First-principles data

| compound | space group | system | theory | remark | result |
|---|---|---|---|---|---|
| Zr3Pd2NiAl3 | #189 | - | PBEsol | - | formation energy per atom -0.74 eV atom⁻¹ |
| La2PdZn | #11 | (110)-oriented surface, 10.6 Å film | BLYP | - | mean density of states in a window of roughly ±0.2 eV centred on E_F 1.148 states/eV per atom |
| Au8ZnAl2 | #2 | - | SOGGA | - | mean density of states in a window of roughly ±0.4 eV centred on E_F 0.249 states/eV per atom |
| HfZrN2 | #187 | C at the N position, 5.56% C | r2SCAN | - | mean density of states in a window of roughly ±0.4 eV centred on E_F 0.244 states/eV per atom |
| CsNiI3 | #194 | (10-10)-oriented surface, 13.7 Å film | HSEsol | not the ground state | maximum local spin moment 1.545 μB |
| SrCa3Pt2Pd | R3m | - | r2SCAN | - | polycrystalline transverse sound velocity 1.883 km/s; elastic Debye temperature θ_D 214.2 K |
| AgZnPO4 | I-4 | - | SevenNet-0 (machine-learned potential) | - | lowest optical phonon frequency at Γ (imaginary shown as negative) 61.57 1/cm |
| FeCo2Ga | Fm-3m | Ta substituting for Ga, 1 in 8 | LDA | - | mean density of states in a window of roughly ±0.4 eV centred on E_F 0.878 states/eV per atom; spin polarization P close to the Fermi level -48.40 %; total magnetization of the cell 38.67 μB; maximum local spin moment 2.653 μB |